{"compound": "MnGa2SbO8", "space_group": "Cmmm", "system": "neutral gallium vacancy defect, 24-atom supercell", "method": "r2SCAN meta-GGA", "mean outward shift of the defect site's first shell of neighbours [Å]": 0.100, "largest shift of a host atom [Å]": 0.222}
{"compound": "Pt2Sn3", "space_group": "R-3c", "method": "HISS", "theoretical band gap [eV]": 0.0}